Simulation summary

DFT-PBE run on TiSi (Cmcm) finished: ρ = 3.713 g/cc, average distance from each atom to its closest neighbor = 2.581 Å, a-axis lattice constant = 3.472 Å, unit-cell edge length b = 6.014 Å, cell parameter along the c axis = 6.505 Å, ⟨d⟩ from the Ti site to its 10 NNs = 2.894 Å; vs experiment: TiSi (orthorhombic, Pnma): density 4.34 g/cm³ (printed as specific gravity)
DFT-PBEsol run on TiTaO4 (Cmc21), at 5 GPa finished: ρ = 7.202 g/cc, average distance from each atom to its closest neighbor = 1.942 Å, ⟨d⟩ from the Ti site to its 7 NNs = 2.120 Å
DFT-PBE run on BaMnPbAs (Imm2) finished: ρ = 6.871 g/cc, average distance from each atom to its closest neighbor = 2.928 Å, a-axis lattice constant = 4.125 Å, unit-cell edge length b = 4.369 Å, cell parameter along the c axis = 25.45 Å, mean first-shell distance at the As site = 3.071 Å
DFT-PBE run on In2NSb (R-3m) finished: ρ = 7.288 g/cc, average distance from each atom to its closest neighbor = 2.647 Å, a-axis lattice constant = 3.405 Å, cell parameter along the c axis = 24.87 Å, ⟨d⟩ from the N site to its 6 NNs = 2.396 Å